RbCaBrI2 [P21/m]
functional: PBEsol+D3(BJ)
mean electron mass: 0.33 electron masses

Bi$_3$O$_4$Se$_2$Y [#38]
functional: r2SCAN+rVV10
remark: doubtful
mean electron mass: 0.64 electron masses